DFT results

Mg3GeC2N6 (C2/m) was studied in WC (remark: doubtful: it includes the strain energy of another functional's geometry), where its mixing enthalpy with respect to R-3m MgCN2 and R-3m MgGeN2 equals 228.0 meV/atom.